{"compound": "O5 Sn2 Zn1(100) surface", "space_group": "#63", "system": "top layer O5 Sn2 Zn1, then O5 Sn2 Zn1", "method": "r2SCAN", "tensile surface stress averaged over directions [N/m]": 1.7}
{"compound": "YMg4Cu", "space_group": "Cmmm", "system": "(010) surface, ending in 2 Mg over 3 Mg", "method": "r2SCAN", "tensile surface stress averaged over directions [N/m]": 0.8}
{"compound": "In2 Li2 Se6 Si1", "space_group": "#9", "system": "Sn_In center, 4a site at (0.02, 0.4, 0.31)", "method": "r2SCAN+rVV10 with HSE06 band edges", "transition level above valence band (+1/0) [eV]": 1.57, "transition level below conduction band (+1/0) [eV]": 0.89, "transition level above valence band (0/-1) [eV]": 1.82, "transition level below conduction band (0/-1) [eV]": 0.63}
{"compound": "Na3BeAlSi2O8", "space_group": "P21212", "system": "(001) surface, ending in BeO2 over 2 Na, from the bulk band edges", "method": "HSE06", "ionization potential [eV]": 7.0}
{"compound": "Mo0.857W0.143Se2", "space_group": "#160", "system": "random solid solution", "method": "HSE06", "calculated band gap [eV]": 1.4}
{"compound": "LiCrBr4", "space_group": "P2/m", "method": "r2SCAN+U+rVV10", "exfoliation energy [meV/Å²]": 14.1, "exfoliation energy [meV/atom]": 57, "layer ionisation energy [eV]": 6.85, "layer electron affinity [eV]": 5.43}
{"compound": "B2 zirconium cobalt(111) surface", "space_group": "#221", "system": "top layer Zr, then Co and, on the other side, top layer Co, then Zr", "method": "r2SCAN", "mean surface energy [J/m²]": 2.29, "mean tensile surface stress averaged over directions [N/m]": 2.2}
{"compound": "Bi2WO6", "space_group": "C2/m", "system": "(20-1) surface, ending in 2 O over O, from the bulk band edges", "method": "r2SCAN", "ionization potential [eV]": 6.8}
{"compound": "silicon monotelluride (SiTe)", "space_group": "#36", "method": "r2SCAN+rVV10", "exfoliation energy [meV/Å²]": 19.3, "exfoliation energy [meV/atom]": 75, "layer ionisation energy [eV]": 4.64, "layer electron affinity [eV]": 3.90}
{"compound": "CaBi6V4O20", "space_group": "P-1", "system": "Pb on Bi's site, site 2i at 0.2 0.71 0.67", "method": "r2SCAN with HSE06 band edges", "transition level above valence band (+1/-1) [eV]": 0.98, "transition level below conduction band (+1/-1) [eV]": 3.00}
{"compound": "zinc-blende InAs", "space_group": "F-43m", "system": "Hf on In's site, in the growth that favours it most", "method": "r2SCAN+rVV10 with HSE06 band edges", "remark": "further charges may be stable", "formation energy with Fermi level at valence band top (charge +1) [eV]": 0.94, "formation energy with Fermi level at valence band top (charge 0) [eV]": 1.36}
{"compound": "epsilon-Ag3Sn(100) surface", "space_group": "#59", "system": "top layer Ag3Sn, then Ag3Sn", "method": "r2SCAN", "tensile surface stress averaged over directions [N/m]": 2.7}